Task: estimate the PET-OMAD-S (machine-learned potential) result for the neutral V_{Si} defect (next to 2 Si and 2 Sn) in GeSi2Sn [Pmm2] (under +2% of biaxial strain in the (001) plane ({001} on the underlying tetragonal axes), 32-atom cell, from the pure elements).
Answer: ΔEf 1.84 eV

Q: What does DFT (PBEsol) give for the neutral Zn_{Zr} defect in GaZn2Zr [P4/mmm] (32-atom cell)?
A: The average outward displacement of the defect's nearest neighbors is -0.044 angstrom and the max. displacement of host atoms is 0.059 angstrom.

Task: estimate the DFT (PBE) result for Mo3Se12W [P4] (remark: doubtful: it includes the strain energy of another functional's geometry).
Answer: alloy formation enthalpy from the P4/ncc parent compounds WSe3 and MoSe3 -0.039 meV/atom

Q: What does rVV10 give for a free-standing 2D crystal of thallium(I) oxide (Tl2O) [R-3m] (2 layers)?
A: The ionization potential (IP) is 4.88 eV.

Q: What does SevenNet-0 (machine-learned potential) give for the As_{Te} defect in MoSe3TeW [P3m1] (1 in 4) (remark: doubtful: it includes the strain energy of another functional's geometry)?
A: The substitutional energy is 0.01 eV.

Task: estimate the PBE+D3(BJ) result for the Cl_{Se} defect in SSeSn [P3m1] (under -1.2% of biaxial strain in the (0001) plane, 1 in 9).
Answer: a-axis length 3.710 angstrom, unit-cell parameter c 6.014 angstrom, average distance from the dopant site to its 3 nearest neighbors 2.775 angstrom and relative change in volume per atom 0.975 %

Q: What does DFT (PBEsol) give for CN4Si2 (100) [Aea2] (5.5 Å film)?
A: The ionization potential (IP) is 6.47 eV.

Q: What does DFT (r2SCAN) give for the As_{S} defect in chalcopyrite silver gallium sulfide (1 in 16)?
A: The cell spin magnetic moment is 1 Bohr magnetons and the largest single-site spin moment (m_max) is 0.228 Bohr magnetons.